We ran DFT (PBE) on Mn₃Ge (P6₃/mmc, no. 194) and found that its formation enthalpy is -0.05 eV/atom.
When InI3O9 (P63) is calculated with DFT (PBEsol), the formation enthalpy is -0.68 eV/atom.
When Pb₂AlTaO₆ (Fm-3m, no. 225) is calculated with DFT (PBE), the formation enthalpy is -2.19 eV/atom.
We ran DFT (PBE) on ZrSi₆C₇ (R3m, no. 160) and found that its formation enthalpy is -0.16 eV/atom.
We ran MACE-MPA-0 (machine-learned potential) on LiNa₇O₄ (C2/m, no. 12) and found that its formation enthalpy is -1.28 eV/atom.
When cubic perovskite PbTiO₃ (relaxed from Pm-3m) is calculated with MACE-MPA-0 (machine-learned potential), the formation enthalpy is -2.43 eV/atom. Experiment gives PbTiO3 (macedonite, P4mm) a formation enthalpy of -1198.7 kJ/mol (298.15 K).
We ran DFT (r2SCAN) on NiSi2 (Fm-3m) and found that its formation enthalpy is -0.35 eV/atom. Experiment gives NiSi2 (Fm-3m) a formation enthalpy of -20.85 kcal/mol (298 K).
When TiIr₃O₈ (C2/m, no. 12) is calculated with DFT (PBE), the formation enthalpy is -1.39 eV/atom.
We ran DFT-LDA on TaInF₅ (Immm, no. 71) and found that its formation enthalpy is -2.34 eV/atom.
When Sc₄N₃F₃ (C2, no. 5) is calculated with PET-MAD-S 1.6 (machine-learned potential), the formation enthalpy is -2.80 eV/atom.
We ran AM05 on PbBiScTe₄ (I-4m2, no. 119) (remark: doubtful: it includes the strain energy of another functional's geometry) and found that its formation enthalpy is -0.46 eV/atom.
We ran DFT (r2SCAN) on WSiC₂ (P3m1, no. 156) (P3m1 chemical order, 38% hetero-pairs) and found that its formation enthalpy is 0.19 eV/atom.
When NiCu₂ (I4/mmm, no. 139) is calculated with DFT (PBE), the formation enthalpy is 0.02 eV/atom.
We ran DFT (r2SCAN) on Sc₂AuSn (F-43m, no. 216) and found that its formation enthalpy is -0.19 eV/atom.
We ran DFT (PBE) on Hf₂ZrRuN₄ (Pmmm, no. 47) and found that its formation enthalpy is -1.20 eV/atom.
We ran SevenNet-0 (machine-learned potential) on LiInIr₄O₈ (F-43m, no. 216) and found that its formation enthalpy is -0.78 eV/atom.